Formula  Case  Method  Remark  Mean bond distance between the zirconium atom and its first neighbours [angstrom]  Shortest Zr nearest-neighbor distance [angstrom]  Maximum nearest-neighbor (NN) distance d$_{max}$ of Zr [angstrom]  Distance of Zr from the ideal lattice position [angstrom]  Average bond length of the replaced host atom before doping [angstrom]  Mean lattice strain Δa/a on cell relaxation [%]
In2O3 (Ia-3) with Zr on 3.12% of the In sites (9.5×10²⁰ cm⁻³)  periodic array of neutral dopants, site beside 6 O, at the undoped r2SCAN lattice, site symmetry 2  r2SCAN  not checked against measurements; another form is close in energy, and other methods may prefer it  2.121  2.069  2.199  0.01  2.189  0.148